[rev-vdW-DF2] RuCl₂(CO)₂ on Ru(0001) with 5.9 preadsorbed N atoms per nm², supercell area of 1.02 nm²: shortest Ru(adsorbate)–Ru(surface) bond length = 2.74 Å, nearest surface Ru distance from adsorbate Cl = 2.42 Å, longest Ru-C bond length in the adsorbate = 1.90 Å, d(C–O) in the adsorbate = 1.15 Å, d(Ru–Cl) in the adsorbate = 2.43 Å